According to r2SCAN with spin–orbit coupling, holes in Ag2MgGeO4 [#82] (remark: The undoped crystal's own electrons and holes change the coefficient by 10 μV/K or more up to 10¹⁸ per cm³ at 600 K and up to 10²⁰ at 900 K, and the second set's often at heavier doping and lower temperature too. Those values, of which some even have their sign reversed, hang on the gap, and on giving electrons and holes the same relaxation time. r2SCAN usually makes a gap too narrow. HSE06 gives these bands a gap of 1.93 eV) has a thermopower at 900 K for a doping level of 1e+18 cm⁻³ of -353 uV/K, a thermopower at 900 K for a doping level of 1e+19 cm⁻³ of 119 uV/K, a thermopower at 900 K for a doping level of 1e+20 cm⁻³ of 437 uV/K and a thermopower at 900 K for a doping level of 1e+21 cm⁻³ of 247 uV/K. At the r2SCAN with spin–orbit coupling level, holes in Ag2CuSbSe4 [I-42m] (remark: The undoped crystal's own electrons and holes change the coefficient by 10 μV/K or more up to 10²⁰ per cm³ at 300 K, up to 10²¹ at 600 K and up to 10²¹ at 900 K, and the second set's often at heavier doping and lower temperature too. Those values hang on the overlap, and on giving electrons and holes the same relaxation time. r2SCAN can close a real gap) shows a thermopower at 900 K for a doping level of 1e+18 cm⁻³ of 12 uV/K, a thermopower at 900 K for a doping level of 1e+19 cm⁻³ of 13 uV/K, a thermopower at 900 K for a doping level of 1e+20 cm⁻³ of 24 uV/K and a thermopower at 900 K for a doping level of 1e+21 cm⁻³ of 80 uV/K. At the r2SCAN with spin–orbit coupling level, holes in C10H16O10Zn [#2] (remark: The holes are so heavy that they may hop rather than move in bands, which the calculation assumes) shows a thermopower at 900 K for a doping level of 1e+18 cm⁻³ of 741 uV/K, a thermopower at 900 K for a doping level of 1e+19 cm⁻³ of 543 uV/K, a thermopower at 900 K for a doping level of 1e+20 cm⁻³ of 343 uV/K and a thermopower at 900 K for a doping level of 1e+21 cm⁻³ of 135 uV/K. At the HSE06 with spin–orbit coupling level, electrons as charge carriers in Zn2MoO4(TeO3) [#4] shows a thermopower at 900 K for a doping level of 1e+18 cm⁻³ of -788 uV/K, a thermopower at 900 K for a doping level of 1e+19 cm⁻³ of -590 uV/K, a thermopower at 900 K for a doping level of 1e+20 cm⁻³ of -392 uV/K and a thermopower at 900 K for a doping level of 1e+21 cm⁻³ of -199 uV/K.